Calculated properties

[HSE06] Ti3Cu2In3 (P-62m): density of states within about 0.2 eV of the Fermi level = 0.375 states/eV per atom, spin polarisation near the Fermi level = -78.31 %, largest spin moment on one atom = 0.303 μB
[PBEsol] Ag3Cu4Pt (Pmm2), biaxial ε∥ = +0.75%, (010) plane: volume = 13.9 Å³ per atom
[SevenNet-0 (machine-learned potential)] NdCuO3 (Pm-3m): longitudinal speed of sound in a polycrystal = 6.304 km/s, transverse speed of sound in a polycrystal = 3.305 km/s, elastic Debye temperature = 490.8 K
[PBEsol+DMFT] IrNbO6Pb2 (Fm-3m), at the lattice parameters of Ba2NbIrO6: largest lasting moment of a d shell in the paramagnet = 0.068 μB, largest instantaneous moment of a d shell = 1.415 μB